DFT results

Calculations on BaBiSe<sub>3</sub> (space group P2<sub>1</sub>2<sub>1</sub>2<sub>1</sub>) with r2SCAN+rVV10 yield a ⟨q<sub>Bader</sub>⟩(Ba) of 1.45 e, a ⟨q<sub>Bader</sub>⟩(Bi) of 1.10 e and a ⟨q<sub>Bader</sub>⟩(Se) of -0.85 e.
Calculations on Mn<sub>6</sub>Ni<sub>16</sub>Si<sub>7</sub> G-phase with DFT (r2SCAN) yield a bulk modulus B<sub>0</sub> of 180 GPa.
With DFT (r2SCAN), we obtain for V<sub>3</sub>MoAl (space group P-1) a ρλ figure of merit along the worst transport axis of 25.1 ×10⁻¹⁶ Ω m².
Calculations on Hf<sub>2</sub>PdGe<sub>2</sub> (space group C2/m) with DFT (r2SCAN) yield an average volume per atom of 17.5 Å³ per atom.
Calculations on Ti<sub>3</sub>Cu<sub>4</sub>Sn<sub>4</sub> (space group Immm) with DFT (r2SCAN) yield a per-atom electron population of the occupied Sn(5p) states of 3.3 and an occupied Sn 5p band center relative to the Fermi level of -3.50 eV.
Calculations on TaV<sub>5</sub>Mo<sub>4</sub> (space group P4/mmm) with DFT (r2SCAN) yield a CIE L* of 81, a CIELAB red-green coordinate a* of -2, a CIELAB b* of 3 and a CIELAB chroma C* of 3.
With DFT (r2SCAN), we obtain for SnB<sub>4</sub>S<sub>7</sub> (space group Pmn2<sub>1</sub>) an average Bader volume per Sn atom of 23.5 Å3, an average Bader volume per B atom of 3.8 Å3 and an average Bader volume per S atom of 22.4 Å3.
With DFT (r2SCAN), we obtain for Sc<sub>6</sub>MnP<sub>2</sub> (space group P-62m) an on-site magnetic moment m_Mn of -3.20 Bohr magnetons.
With DFT (r2SCAN), we obtain for La<sub>2</sub>Pt<sub>4</sub>AlGe<sub>3</sub> (space group P-4m2) a reflectance at 450 nm of 44 %, a reflectance at 550 nm of 41 %, a reflectance at 633 nm of 48 % and a reflectance at 650 nm of 49 %.
With DFT (r2SCAN), we obtain for SrAu<sub>2</sub>Ge (space group Cmcm) a ρλ figure of merit along the worst transport axis of 41.4 ×10⁻¹⁶ Ω m².
With r2SCAN+rVV10 shifted to the HSE06 gap, we obtain for MgSn<sub>2</sub>Br<sub>6</sub> (space group C2/m) a direct absorption onset at α = 1 μm⁻¹ of 3.40 eV, a calculated onset energy in excess of the band gap E<sub>g</sub> of 0.13 eV, a direct absorption onset at α = 10 μm⁻¹ of 4.01 eV, a direct absorption coefficient at 589 nm of 0.00 per μm and an ideal PCE at 0.5 μm absorber thickness (direct transitions only) of 1.6 %.
With hybrid DFT (HSE06), we obtain for RhSbSe (space group Pca2<sub>1</sub>) a calculated minimum direct band gap of 1.46 eV, a bandgap calculated with spin–orbit coupling (SOC) of 1.15 eV and a calculated minimum direct band gap with spin-orbit coupling of 1.42 eV.
Calculations on Cr<sub>4</sub>Ni<sub>15</sub>Zn (space group P4/mmm) with DFT (r2SCAN) yield an unscreened plasma frequency of 2.95 eV, a root-mean-square Fermi velocity of 1.90 ×10⁵ m/s, an interconnect figure of merit ρλ of 13.9 ×10⁻¹⁶ Ω m², a lowest plasma frequency ω<sub>p</sub> of 2.17 eV, a maximum plasma frequency of 3.27 eV and an electrical resistivity times electron mean free path (ρ·λ) for transport along the best axis of 11.2 ×10⁻¹⁶ Ω m².
Calculations on SrGaNpO<sub>6</sub> (space group P-31c) with DFT (r2SCAN) yield a size of the O NMR quadrupolar coupling C<sub>Q</sub> of 1.80 MHz and a position of the highest-frequency peak in the oxygen NQR spectrum of 0.486 MHz.
Calculations on Rb<sub>3</sub>KRu<sub>2</sub>O<sub>8</sub> (space group P-3m1) with DFT (r2SCAN) yield a ⟨q<sub>Bader</sub>⟩(Rb) of 0.88 e, a ⟨q<sub>Bader</sub>⟩(K) of 0.87 e, a ⟨q<sub>Bader</sub>⟩(Ru) of 2.07 e and a ⟨q<sub>Bader</sub>⟩(O) of -0.96 e.
With DFT (r2SCAN), we obtain for monoclinic CdLiFrO2 (space group #12) an average volume per atom of 18.1 Å³ per atom.